With HSE06 (relaxed in HSE06), we obtain for one excess H2O in molecular or dissociated (2 OH) form in a-InGaZnO$_{4}$ with its density lowered to 5.53 g/cm³ (mean of void-adjacent sites) (remark: a learned potential made the glass; not checked against measurements, and a related check on crystals missed) an energy of the hydroxyl pair with respect to the undissociated molecule of -0.36 eV.